Computed values

Crystal  Symmetry  Functional  net magnetization [Bohr magnetons per atom]
tetragonal ScGeSb  P4/nmm  r2SCAN meta-GGA  0.00